| formula | symmetry | theory | remark | calculated offset of the absorption onset above the band gap [eV] | photon energy at which the direct absorption coefficient reaches 10 μm⁻¹ [eV] | direct absorption coefficient at 589 nm [per μm] | limiting efficiency of a 0.5-micrometre-thick solar cell based on the direct absorption spectrum [%] |
|---|---|---|---|---|---|---|---|
| Ba5Ti2N6 | P-1 | r²SCAN shifted to the HSE06 gap | - | 0.19 | 3.11 | 0.00 | 9.6 |
| trigonal Ba$_6$N$_3$HBr$_2$ | P$\bar{3}$m1 | r²SCAN+rVV10 shifted to the HSE06 gap | - | 0.38 | 2.86 | 0.17 | 14.4 |
| monoclinic SnHfS$_4$ | C2/m | r²SCAN+rVV10 shifted to the HSE06 gap | - | 0.96 | 2.55 | 4.0 | 10.8 |
| orthorhombic Pb$_4$LiK$_2$Rb | Cmcm | r²SCAN shifted to the HSE06 gap | - | 0.35 | 1.14 | 49 | 7.6 |
| tetragonal SnSrTe$_2$ | P4/mmm | r²SCAN+rVV10 shifted to the HSE06 gap | - | 0.13 | 1.28 | 88 | 21.9 |
| tetragonal TiCrPdO$_6$ | P4$_2$nm | r²SCAN shifted to the HSE06 gap | - | 0.01 | 2.00 | 13 | 23.7 |
| K2NpGeSe4 | P2/m | r²SCAN+rVV10 shifted to the HSE06 gap | - | 0.02 | 3.07 | 3.8 | 31.2 |
| tetragonal MgLiCsPo$_2$ | I$\bar{4}$m2 | r²SCAN shifted to the HSE06 gap + spin-orbit coupling | - | 0.07 | 2.89 | 3.4 | 27.2 |
| Te3Cl2 | P21/c | r²SCAN+rVV10 shifted to the HSE06 gap | - | 0.07 | 2.13 | 7.8 | 22.1 |
| CuCr2O6 | P-1 | r²SCAN+U shifted to the HSE06 gap | - | 0.12 | 2.39 | 0.00 | 15.3 |
| tetragonal ErSF | P4/nmm | r²SCAN shifted to the HSE06 gap | 4f levels left out | 0.45 | 4.19 | 0.00 | 8.9 |
| orthorhombic BiCaTlO$_4$ | Imma | r²SCAN shifted to the HSE06 gap | - | 0.59 | 3.19 | 0.00 | 6.6 |
| KOsH2Cl8 | P-1 | r²SCAN+rVV10 shifted to the HSE06 gap | - | 0.03 | 2.45 | 0.00 | 14.7 |
| trigonal MnTlIO$_6$ | P312 | r²SCAN shifted to the HSE06 gap | - | 0.49 | 3.57 | 0.00 | 5.1 |
| tetragonal thallium indium diselenide | I4/mcm | r²SCAN+rVV10 shifted to the HSE06 gap | - | 1.16 | 2.68 | 0.42 | 9.2 |
| tetragonal ZnCd$_3$Te$_4$ | I$\bar{4}$2m | r²SCAN shifted to the HSE06 gap + spin-orbit coupling | - | 0.18 | 2.68 | 4.5 | 28.2 |